DD-PBE0 run on interstitial H in amorphous Sn-Zn oxide (Sn:Zn = 1:1) (remark: a learned potential made the glass; not checked against measurements) finished: standard deviation over samples of the transition level (+1/-1, between each charge's most stable site, counting only the hydride at -1) = 0.08 eV